Computed values

- CdI2, sheet, +2.25% biaxial strain in its plane: PET-OMat-S (machine-learned potential) lowest zone-centre optic mode frequency (negative when imaginary) 44.80 cm-1
- AuBiS2 [Amm2]: PET-OMat-S (machine-learned potential) (remark: without LO-TO splitting) top zone-centre optical mode 223 cm-1